Calculated properties

DFT-HSE06 gives a Na dopant on a B site (NaB) in zincblende boron monoarsenide a distance from the Na atom to its nearest neighbour, As (charge +1) of 2.41 Å, a displacement of the Na atom from the lattice site (charge +1) of 1.33 Å, a distance from the Na atom to its nearest neighbour, As (charge 0) of 2.37 Å, a displacement of the Na atom from the lattice site (charge 0) of 0.80 Å, a distance from the Na atom to its nearest neighbour, B (charge -1) of 2.33 Å and a displacement of the Na atom from the lattice site (charge -1) of 1.64 Å.
DD-RSH-CAM predicts that a Na dopant on an Al site (NaAl) in CuAu-ordered Ga₀.₅Al₀.₅As [#115] (alloy with ordered site occupancies) (remark: this charge state isn't settled) has a distance from the Na atom to its nearest neighbour, As (charge -2) of 2.61 Å and a displacement of the Na atom from the lattice site (charge -2) of 0.02 Å.
r2SCAN+rVV10 predicts that a Na dopant on an In site (NaIn) in ordered In₀.₇₅Al₀.₂₅As [#215] (alloy with ordered site occupancies) has a distance from the Na atom to its nearest neighbour, As (charge 0) of 2.75 Å, a displacement of the Na atom from the lattice site (charge 0) of 0.36 Å, a distance from the Na atom to its nearest neighbour, As (charge -1) of 2.71 Å, a displacement of the Na atom from the lattice site (charge -1) of 0.34 Å, a distance from the Na atom to its nearest neighbour, As (charge -2) of 2.66 Å and a displacement of the Na atom from the lattice site (charge -2) of 0.04 Å.
DFT-r2SCAN gives a Na dopant on an Al site (NaAl) in zincblende aluminium arsenide [#216] a distance from the Na atom to its nearest neighbour, As (charge +1) of 2.83 Å, a displacement of the Na atom from the lattice site (charge +1) of 0.91 Å, a distance from the Na atom to its nearest neighbour, As (charge -1) of 2.64 Å and a displacement of the Na atom from the lattice site (charge -1) of 0.31 Å.
DFT-HSE06 gives the Na interstitial (Naᵢ) in monoclinic arsenic(III) selenide [#14] (remark: this charge state isn't settled) a distance from the Na atom to its nearest neighbour, As (charge -1) of 2.76 Å.